First-principles data

amorphous InGaZnO4 with a low mass density of 4.75 g cm⁻³, Zn atom (neighbours O at 1.91, 1.92 and 2.08 Å; nearest metal Ga at 2.82 Å; 1.88 Å from the defect) at an O vacancy (charge +1; the missing O was bonded to 1 In, 1 Ga and 1 Zn; nearest metals In at 1.7 Å, Zn at 1.9 Å, Ga at 2.7 Å, Zn at 2.9 Å and Zn at 3.6 Å) | HSE06 on r2SCAN geometries (remark: a learned potential made the glass; this form is never the stable one in HSE06) | s contribution to the local spin moment in the PAW sphere 0.051 electrons | np↑ − np↓ within the atomic PAW sphere 0.049 electrons | d spin density integrated over the atom's PAW sphere 0.007 electrons
amorphous In-Ga-Zn-O (In:Ga:Zn = 10:1:1), In atom (neighbours O at 2.10, 2.10, 2.10 and 2.10 Å; nearest metal Ga at 3.26 Å; 3.96 Å from the defect) at an O vacancy holding one H (charge 0; as H on metal; the missing O was bonded to 3 In; nearest metals In at 2.1 Å, In at 2.1 Å, In at 3.1 Å, In at 3.7 Å and Ga at 3.7 Å) | r²SCAN (remark: a learned potential made the glass; it may ionize in a larger cell; this form is never the stable one in HSE06) | s contribution to the local spin moment in the PAW sphere 0.006 electrons | np↑ − np↓ within the atomic PAW sphere 0.001 electrons | d spin density integrated over the atom's PAW sphere 0.000 electrons